Calculated properties

indium fluoride (0001) [R-3c] deposited on yttrium orthoaluminate (110) [Pnma] / r2SCAN+rVV10 / work of separation: 1.85 J/m² / shortest distance across: 1.82 Å / interface dipole: 0.60 eV
Zr<sub>3</sub>AlN(010) [Cmcm] deposited on magnesium diboride (10-10) [P6/mmm] / r2SCAN+rVV10 / work of separation: 5.22 J/m² / shortest distance across: 2.17 Å / contact potential: -0.57 eV